formula & space group & functional & remark & enthalpy of mixing ΔH_mix from the P63/mmc end members TiPd3 and ZrPd3 [meV per atom] \\
\hline
Zr3TiPd12 & P-3m1 & rev-vdW-DF2 & doubtful: it includes the strain energy of another functional's geometry & 6.156 \\